Computed values

[DFT-r2SCAN] YNiGa (space group No. 189): 4p orbital population per Ga atom (occupied states) = 2.4, DOS-weighted average of E − EF over occupied Ga 4p states = -2.59 eV
[DFT-r2SCAN] La2Fe (space group No. 62): 5d orbital population per La atom (occupied states) = 2.4, DOS-weighted average of E − EF over occupied La 5d states = -1.38 eV, 4f orbital population per La atom (occupied states) = 0.2, DOS-weighted average of E − EF over occupied La 4f states = -1.09 eV, 3d orbital population per Fe atom (occupied states) = 6.7, DOS-weighted average of E − EF over occupied Fe 3d states = -2.37 eV
[r2SCAN+rVV10] C20H18Fe3N4O18 (space group No. 2): 2p orbital population per N atom (occupied states) = 2.9, VBM-referenced center of mass of the occupied N 2p partial DOS = -6.50 eV, 1s orbital population per H atom (occupied states) = 0.4, VBM-referenced center of mass of the occupied H 1s partial DOS = -9.11 eV, 3d orbital population per Fe atom (occupied states) = 6.1, VBM-referenced center of mass of the occupied Fe 3d partial DOS = -3.36 eV
[DFT-r2SCAN] Y3Pt2AgIn3 (space group No. 189): 5s orbital population per In atom (occupied states) = 1.2, DOS-weighted average of E − EF over occupied In 5s states = -5.92 eV, 5p orbital population per In atom (occupied states) = 2.4, DOS-weighted average of E − EF over occupied In 5p states = -2.53 eV
[DFT-r2SCAN] Zr4RhCu (space group No. 97): 4d orbital population per Zr atom (occupied states) = 3.1, DOS-weighted average of E − EF over occupied Zr 4d states = -1.52 eV, 4d orbital population per Rh atom (occupied states) = 8.3, DOS-weighted average of E − EF over occupied Rh 4d states = -3.13 eV, 3d orbital population per Cu atom (occupied states) = 9.6, DOS-weighted average of E − EF over occupied Cu 3d states = -3.70 eV
[DFT-r2SCAN] Au2NbVS4 (space group No. 187): 5d orbital population per Au atom (occupied states) = 9.6, DOS-weighted average of E − EF over occupied Au 5d states = -4.13 eV, 4d orbital population per Nb atom (occupied states) = 4.2, DOS-weighted average of E − EF over occupied Nb 4d states = -3.31 eV, 3d orbital population per V atom (occupied states) = 3.9, DOS-weighted average of E − EF over occupied V 3d states = -2.58 eV
[DFT-r2SCAN] Ga2Ge2O7 (space group C2/m): 4s orbital population per Ga atom (occupied states) = 0.5, VBM-referenced center of mass of the occupied Ga 4s partial DOS = -5.75 eV, 4p orbital population per Ga atom (occupied states) = 0.7, VBM-referenced center of mass of the occupied Ga 4p partial DOS = -3.48 eV, 4s orbital population per Ge atom (occupied states) = 0.5, VBM-referenced center of mass of the occupied Ge 4s partial DOS = -7.36 eV
[r2SCAN+rVV10] AgMg2GeSe4 (space group No. 121): 4d orbital population per Ag atom (occupied states) = 9.8, DOS-weighted average of E − EF over occupied Ag 4d states = -4.22 eV, 4s orbital population per Ge atom (occupied states) = 1.7, DOS-weighted average of E − EF over occupied Ge 4s states = -8.58 eV, 4p orbital population per Ge atom (occupied states) = 2.0, 4p orbital population per Se atom (occupied states) = 5.0
[r2SCAN+rVV10] Rb3VTe2Se2 (space group Fmm2): 4p orbital population per Rb atom (occupied states) = 6.0, VBM-referenced center of mass of the occupied Rb 4p partial DOS = -10.78 eV, 3d orbital population per V atom (occupied states) = 3.7, VBM-referenced center of mass of the occupied V 3d partial DOS = -1.87 eV, 5s orbital population per Te atom (occupied states) = 1.8, VBM-referenced center of mass of the occupied Te 5s partial DOS = -9.68 eV
[DFT-r2SCAN] Rh2SiAs (space group No. 31): 4d orbital population per Rh atom (occupied states) = 8.3, DOS-weighted average of E − EF over occupied Rh 4d states = -3.30 eV, 3p orbital population per Si atom (occupied states) = 2.6, DOS-weighted average of E − EF over occupied Si 3p states = -4.21 eV, 4s orbital population per As atom (occupied states) = 1.6, DOS-weighted average of E − EF over occupied As 4s states = -12.24 eV
[DFT-r2SCAN] Au2GaAl6 (space group Immm): 3p orbital population per Al atom (occupied states) = 2.1, DOS-weighted average of E − EF over occupied Al 3p states = -4.13 eV
[DFT-r2SCAN] Ti2AuGa2 (space group P4/mbm): 4p orbital population per Ga atom (occupied states) = 2.6, DOS-weighted average of E − EF over occupied Ga 4p states = -3.49 eV
[DFT-r2SCAN] CuAg6 (space group No. 12): 3d orbital population per Cu atom (occupied states) = 9.8, DOS-weighted average of E − EF over occupied Cu 3d states = -2.44 eV, 4d orbital population per Ag atom (occupied states) = 9.9, DOS-weighted average of E − EF over occupied Ag 4d states = -4.84 eV
[DFT-r2SCAN] HfZrBiP (space group No. 164): 5d orbital population per Hf atom (occupied states) = 3.2, DOS-weighted average of E − EF over occupied Hf 5d states = -2.83 eV, 4d orbital population per Zr atom (occupied states) = 3.2, DOS-weighted average of E − EF over occupied Zr 4d states = -2.58 eV, 6s orbital population per Bi atom (occupied states) = 1.6, DOS-weighted average of E − EF over occupied Bi 6s states = -11.19 eV
[DFT-r2SCAN] Sm2Ni3Si5 (space group No. 72): 5d orbital population per Sm atom (occupied states) = 2.5, DOS-weighted average of E − EF over occupied Sm 5d states = -3.24 eV, 3d orbital population per Ni atom (occupied states) = 8.9, DOS-weighted average of E − EF over occupied Ni 3d states = -2.70 eV, 3p orbital population per Si atom (occupied states) = 2.9, DOS-weighted average of E − EF over occupied Si 3p states = -4.10 eV
[r2SCAN+rVV10] K2ZnSn2Se6 (space group No. 130): 3p orbital population per K atom (occupied states) = 6.0, VBM-referenced center of mass of the occupied K 3p partial DOS = -12.94 eV, 3d orbital population per Zn atom (occupied states) = 10, VBM-referenced center of mass of the occupied Zn 3d partial DOS = -5.89 eV, 5s orbital population per Sn atom (occupied states) = 1.3, VBM-referenced center of mass of the occupied Sn 5s partial DOS = -7.62 eV
[DFT-r2SCAN] La2Pt3InSi4 (space group No. 115): 5d orbital population per La atom (occupied states) = 2.3, DOS-weighted average of E − EF over occupied La 5d states = -2.93 eV, 4f orbital population per La atom (occupied states) = 0.2, DOS-weighted average of E − EF over occupied La 4f states = -2.06 eV, 5d orbital population per Pt atom (occupied states) = 8.9, DOS-weighted average of E − EF over occupied Pt 5d states = -4.24 eV
[r2SCAN+rVV10] C13H15Cl2NO2 (space group No. 2): 2p orbital population per C atom (occupied states) = 2.8, VBM-referenced center of mass of the occupied C 2p partial DOS = -5.09 eV, 1s orbital population per H atom (occupied states) = 0.6, VBM-referenced center of mass of the occupied H 1s partial DOS = -6.36 eV, 2p orbital population per O atom (occupied states) = 5.0, VBM-referenced center of mass of the occupied O 2p partial DOS = -3.95 eV
[r2SCAN+rVV10] La4CSe2S (space group No. 10): 5d orbital population per La atom (occupied states) = 2.0, 4f orbital population per La atom (occupied states) = 0.2, DOS-weighted average of E − EF over occupied La 4f states = -2.32 eV, 2p orbital population per C atom (occupied states) = 3.2, DOS-weighted average of E − EF over occupied C 2p states = -1.47 eV, 4p orbital population per Se atom (occupied states) = 4.5
[r2SCAN+rVV10] C18H14I2N2O2 (space group No. 2): 2p orbital population per C atom (occupied states) = 2.7, VBM-referenced center of mass of the occupied C 2p partial DOS = -5.44 eV, 1s orbital population per H atom (occupied states) = 0.7, VBM-referenced center of mass of the occupied H 1s partial DOS = -6.65 eV, 2p orbital population per O atom (occupied states) = 4.6, VBM-referenced center of mass of the occupied O 2p partial DOS = -4.93 eV
[DFT-r2SCAN] Ca2ZrSnO6 (space group No. 146): 4d orbital population per Zr atom (occupied states) = 1.8, VBM-referenced center of mass of the occupied Zr 4d partial DOS = -2.49 eV, 5s orbital population per Sn atom (occupied states) = 0.6, VBM-referenced center of mass of the occupied Sn 5s partial DOS = -5.77 eV, 5p orbital population per Sn atom (occupied states) = 0.9, VBM-referenced center of mass of the occupied Sn 5p partial DOS = -3.32 eV
[DFT-r2SCAN] SrPdCuAl (space group No. 160): 4d orbital population per Pd atom (occupied states) = 9.5, DOS-weighted average of E − EF over occupied Pd 4d states = -3.44 eV, 3d orbital population per Cu atom (occupied states) = 9.8, DOS-weighted average of E − EF over occupied Cu 3d states = -3.10 eV, 3p orbital population per Al atom (occupied states) = 2.7, DOS-weighted average of E − EF over occupied Al 3p states = -2.58 eV
[r2SCAN+U] ZnFeO(PO4) (space group No. 9): 3d orbital population per Zn atom (occupied states) = 9.9, VBM-referenced center of mass of the occupied Zn 3d partial DOS = -4.90 eV, 3d orbital population per Fe atom (occupied states) = 5.6, VBM-referenced center of mass of the occupied Fe 3d partial DOS = -5.78 eV, 3p orbital population per P atom (occupied states) = 1.0, VBM-referenced center of mass of the occupied P 3p partial DOS = -5.80 eV
[DFT-r2SCAN] ErRh2Ge2 (space group No. 139): 5d orbital population per Er atom (occupied states) = 2.0, DOS-weighted average of E − EF over occupied Er 5d states = -3.01 eV, 4d orbital population per Rh atom (occupied states) = 8.4, DOS-weighted average of E − EF over occupied Rh 4d states = -3.20 eV, 4s orbital population per Ge atom (occupied states) = 1.3, DOS-weighted average of E − EF over occupied Ge 4s states = -9.81 eV